{"compound": "orthorhombic CdZn2O3", "space_group": "Cmc21, #36", "method": "r2SCAN", "remark": "without LO-TO splitting", "top optical phonon [cm-1]": 557}
{"compound": "tetragonal TiCoPdGa", "space_group": "I-4m2, #119", "system": "at 4 GPa", "method": "HSE06", "remark": "without LO-TO splitting", "top optical phonon [cm-1]": 291}
{"compound": "orthorhombic Ti2VSn", "space_group": "Ama2, #40", "method": "PBEsol", "remark": "without LO-TO splitting", "top optical phonon [cm-1]": 304}
{"compound": "Cu2CdIn2Se5", "space_group": "Cm", "method": "GAM", "remark": "without LO-TO splitting", "top optical phonon [cm-1]": 197}
{"compound": "monoclinic CsPdBr3", "space_group": "C2/m, #12", "method": "r2SCAN", "remark": "without LO-TO splitting", "top optical phonon [cm-1]": 258}
{"compound": "BaPbCl4", "space_group": "P4/mmm", "method": "optB88-vdW", "remark": "without LO-TO splitting", "top optical phonon [cm-1]": 197}
{"compound": "rhombohedral RhPdO2", "space_group": "R-3m, #166", "system": "-2% uniaxial strain along [11-20]", "method": "HSE06", "remark": "without LO-TO splitting", "top optical phonon [cm-1]": 711, "experimental value": "unstrained RhPdO2 (delafossite, R-3m): highest zone-centre phonon 664 cm⁻¹ (A1g, highest of Raman-active modes only, Raman scattering)"}
{"compound": "ZnCoP2O7", "space_group": "P1", "method": "r2SCAN", "remark": "without LO-TO splitting", "top optical phonon [cm-1]": 1131}
{"compound": "Hf4RhZn", "space_group": "P4/mmm", "system": "+1% biaxial strain in the (001) plane", "method": "HSE06", "remark": "without LO-TO splitting", "top optical phonon [cm-1]": 175}
{"compound": "trigonal Al2BP3", "space_group": "P3m1, #156", "system": "+2% uniaxial strain along [0001]", "method": "PBEsol", "remark": "without LO-TO splitting", "top optical phonon [cm-1]": 684}
{"compound": "monoclinic CaAuInGa", "space_group": "C2/m, #12", "system": "at 3 GPa", "method": "r2SCAN", "remark": "without LO-TO splitting", "top optical phonon [cm-1]": 217}
{"compound": "tetragonal CaIrMnSi2", "space_group": "I-4m2, #119", "method": "PET-OMat-S (machine-learned potential)", "remark": "without LO-TO splitting", "top optical phonon [cm-1]": 362}
{"compound": "monoclinic LiC2O2", "space_group": "C2/m, #12", "system": "+2% biaxial strain in the (010) plane", "method": "HSE06", "remark": "without LO-TO splitting", "top optical phonon [cm-1]": 1890}
{"compound": "orthorhombic B3P2Sb", "space_group": "Imm2, #44", "system": "at 6 GPa", "method": "r2SCAN", "remark": "without LO-TO splitting", "top optical phonon [cm-1]": 829}
{"compound": "tetragonal Ga3BP4", "space_group": "P-4m2, #115", "method": "LDA", "remark": "without LO-TO splitting", "top optical phonon [cm-1]": 641}
{"compound": "orthorhombic Sc3Zr2TiCo6", "space_group": "Cmmm, #65", "system": "-2.4% biaxial strain in the (001) plane", "method": "r2SCAN", "remark": "doubtful; without LO-TO splitting", "top optical phonon [cm-1]": 285}